bare Ru(0001) surface relative to amorphous Al2O3 with 7.2 OH nm⁻², initial uptake of trimethylaluminium after the inhibitor aniline (100 Pa; a layer with a one-molecule gap in each cell wherever it stays), precursor at 10 Pa
functional: transition-state theory on optB88-vdW//r2SCAN+rVV10 (no better than guessing on published processes)
remark: r2SCAN+rVV10 missed its lab check on sticking probabilities; first steps on ideal surfaces, not a film's selectivity; one patch of a glass that a learned potential made; the slab has a lower form; this approach missed its lab check on selectivity; uptake on Ru(0001) may be too high
orders of magnitude by which uptake on Ru(0001) is faster than on Al2O3 at 150 °C: 0.0